First-principles data

We ran DFT-LDA on rhombohedral Co3Ni [R-3m, rhombohedral] ((0001)-plane biaxial strain: -1.5%) and found that its electronic density of states near the Fermi level (within about 0.2 eV) is 1.154 states/eV per atom, its average Fermi velocity is 2.971 10⁵ m/s, its spin polarization near the Fermi level is -62.79 % and its max. atomic spin moment ms is 1.511 μB.